amorphous Ga-Zn-O with Ga:Zn = 1:5, Zn atom (bonded to 4 O; 3.98 Å from the defect) at an O vacancy (charge +2; the missing O was bonded to 4 Zn; nearest metals Zn at 2.3 Å, Zn at 2.7 Å, Zn at 2.8 Å, Zn at 3.4 Å and Zn at 3.7 Å) by LAK on r²SCAN geometries (remark: such values missed their lab check; a learned potential made the glass) => ⁶⁷Zn C_Q 29.0 MHz